First-principles data

* Co6SiGe2 (P-62m): DFT-PBEsol calculated electronic band gap 0.0 eV